Calculated properties

Compound	Space group	Method	Interband ε2 (3 eV)	Interband ε2 (5 eV)
rhombohedral Sc3Ru4In	R-3m	DFT-r2SCAN	15	13